Simulation summary

When Si diffusing along the Σ11 (113)[1-10] STGB of fcc Ir is calculated with DFT (r2SCAN) (remark: this method missed its lab check), the energy of the substitutional Si above the most stable state of Si there is 0.00 eV and the energy of the pair of substitutional Si and a vacancy on Ir sites above the most stable state of Si there is 1.20 eV.